First-principles data

Task: estimate the PBEsol result for zirconium on the scandium site (Zr_{Sc}) in LaSc2Zn in P4/mmm (substitution level 1/16).
Answer: substitution energy 0.21 eV

Q: What does r²SCAN give for iridium on the aluminum site (Ir_{Al}) (6-fold site) in δ-Al3Pd2 in P-3m1 (substitution level 1/18)?
A: The substitution energy is 2.70 eV.

Task: estimate the r²SCAN result for palladium on the nickel site (Pd_{Ni}) in Ni3S3Zr in R-3 (substitution level 1/12) (remark: doubtful: it includes the strain energy of another functional's geometry).
Answer: substitution energy 0.57 eV

Task: estimate the vdW-DF2 result for lanthanum on the strontium site (La_{Sr}) in Pt3SnSr2 in R-3m (substitution level 1/8) (remark: doubtful: it includes the strain energy of another functional's geometry).
Answer: substitution energy 0.04 eV

Q: What does r²SCAN give for aluminum on the vanadium site (Al_{V}) in wakefieldite (O4VY) (substitution level 1/6) (remark: doubtful)?
A: The substitution energy is 4.88 eV.

Q: What does optPBE-vdW give for Ca substituting for La in La2NiAl4Ge2 in I4/mmm (1 in 8) (remark: doubtful: it includes the strain energy of another functional's geometry)?
A: The substitution energy is 0.38 eV.

Task: estimate the HSE06 result for vanadium on the ruthenium site in B2Ru in Pmmn (substitution level 1/8) (remark: doubtful: it includes the strain energy of another functional's geometry).
Answer: substitution energy -0.89 eV

Q: What does r²SCAN give for sulfur on the selenium site (S_{Se}) (site 2 of 4) in Mo3Se4Te4Ti in P3m1 (substitution level 1/12) (remark: doubtful: it includes the strain energy of another functional's geometry)?
A: The substitution energy is -0.20 eV.